Simulation summary

mBEEF gives CaMnAsH(100) surface (P4/nmm, #129) (5.7 Å film) an electronic DOS in a window of about ±0.2 eV centered on the Fermi energy of 0.198 states/eV per atom, a spin polarisation near the Fermi level of 2.21 % and a highest spin moment of any atom of 3.421 μB.
DFT-HSE06 predicts that the (110) surface of Co3GaAl2 (P4/mmm) (6.0 Å film) has an electronic DOS in a window of about ±0.2 eV centered on the Fermi energy of 0.373 states/eV per atom.
DFT-r2SCAN predicts that MgYPd4Sn2(11-20) surface (R-3m, #166) (6.9 Å film) (remark: doubtful) has an electronic DOS in a window of about ±0.2 eV centered on the Fermi energy of 0.464 states/eV per atom.
TM gives AuAg5(110) surface (P4/mmm, #123) (6.1 Å film) (remark: doubtful: it includes the strain energy of another functional's geometry) a surface energy of 1.34 J/m^2.
DFT-PBEsol predicts that neutral C(i) in Nb2WCrC2 (P4mm, #99) (24-atom cell, from the pure elements) has an E_form of 0.89 eV.
DFT-PBEsol gives P substituting for C (next to 1 Si, 2 Ti and 1 W) in WTi2SiC4 (Pm) (1 in 16) a ΔE_sub of -0.17 eV.
DFT (LDA) predicts that NbV6Mo2 (C2/m) has an electronic DOS in a window of about ±0.2 eV centered on the Fermi energy of 1.294 states/eV per atom.
DFT-HSE06 predicts that Zr3TiAs4 (P3m1) (remark: doubtful: it includes the strain energy of another functional's geometry) has a ΔH_f of -1.27 eV/atom.